Simulation summary

We ran r²SCAN on an O atom (bonded to 1 In and 2 Ga; 2.64 Å from the defect) at an O vacancy holding two H (charge 0; as two H on metals; the missing O was bonded to 3 In and 1 Ga; nearest metals Ga at 1.9 Å, In at 2.2 Å, In at 2.3 Å, In at 2.5 Å and In at 3.4 Å) in amorphous In-Ga mixed oxide with a molar In-to-Ga ratio of 2:1 (remark: not checked against measurements; a learned potential made the glass; with the core hole its sign may differ) and found that its O 1s binding energy shift without final-state effects, relative to the O average in the defect-free film is 0.61 eV and its initial-state oxygen 1s core-electron binding energy minus that of the same atom without the defect is 0.06 eV. When the surface reaction MoI(ads) → Mo(ads) + I(ads) on hexagonal MoSi2(10-11) with Si termination is calculated with RPBE//rev-vdW-DF2 (remark: the surface itself rearranges; the saddle is mainly another motion than the bond's breaking), the activation barrier relative to the adsorbed reactant is 1.16 eV. We ran PBE0-D3(BJ)//ωB97X-D3(BJ) on the gas-phase dissociation GeH2MeCl → GeH2Me + Cl (remark: not checked against measurements) and found that its 0 K bond dissociation energy is 4.21 eV. We ran ωB97M-V//ωB97X-D3(BJ) on the gas-phase dissociation LaCl2(SMe)⁻ → LaCl2⁻ + SMe (remark: not checked against measurements) and found that its fragmentation energy at 0 K is 3.71 eV. When the gas-phase DEA reaction InCl2I + e⁻ → InClI⁻ + Cl is calculated with B2GP-PLYP-D3(BJ)//ωB97X-D3(BJ) (remark: not checked against measurements), the 0 K thermochemical limit for the reaction is 0.25 eV. We ran DD-r2SCAN on a vacant P site in GaP (ground-state configuration in each charge state) (remark: not checked against measurements) and found that its lowest principal value of the force dipole tensor at defect charge q = -1, Fermi level at the top of the valence band (positive when it dilates the crystal) is -16.8 eV, its middle eigenvalue of the elastic dipole tensor, charge state -1, E_F at the valence band maximum (positive for lattice expansion) is -16.8 eV and its P_max(q = -1, E_F = E_VBM), largest eigenvalue of the elastic dipole tensor (positive = expansion) is -0.5 eV. When O-site vacancy in a low-density amorphous InGaZnO4 model (5.53 g/cm³) is calculated with HSE06 (remark: a learned potential made the glass; not checked against measurements), the SD over sites of the lowest one-hop vacancy diffusion barrier, charge state +2 is 0.36 eV. When the Si–H complex (Si_Al–H_i) in α-Al2O3 (charge -1, C3 symmetry, local vibrational mode: the 2nd highest of 2, a bend or wag of H across its bonds to Si and Al, 2-fold degenerate) is calculated with PBEsol at r2SCAN's lattice, the harmonic wavenumber ν̃ is 1249 cm⁻¹.